Computed values

| Crystal | Space group | Case | Theory | Result |
|---|---|---|---|---|
| In2 Li1 Ru1 | Fm-3m | 99Ru nuclear gamma resonance (NGR) spectrum | r2SCAN | isomer shift (IS) at the Ru site relative to Ru metal -0.53 mm/s; Ru quadrupole coupling constant 0.00 mm/s |
| Sc3Ru3Ge2As | P-62m | 99Ru Mössbauer spectrum | r2SCAN | isomer shift (IS) at the Ru site relative to Ru metal -0.44 mm/s; Ru quadrupole coupling constant 0.64 mm/s; electric field gradient V_zz at Ru 8.23 ×10²¹ V/m²; quadrupole asymmetry parameter for ruthenium 0.57 |
| Cl5 La4 Ru1 | C2/m | 99Ru nuclear gamma resonance (NGR) spectrum | r2SCAN+rVV10 | isomer shift (IS) at the Ru site relative to Ru metal 0.46 mm/s; Ru quadrupole coupling constant 2.47 mm/s; electric field gradient V_zz at Ru 31.8 ×10²¹ V/m²; quadrupole asymmetry parameter for ruthenium 0.72 |
| Ni2RuPt | P4/mmm | 99Ru Mössbauer spectrum | r2SCAN | isomer shift (IS) at the Ru site relative to Ru metal 0.01 mm/s; Ru quadrupole coupling constant -0.05 mm/s; electric field gradient V_zz at Ru -0.60 ×10²¹ V/m²; quadrupole asymmetry parameter for ruthenium 0.00 |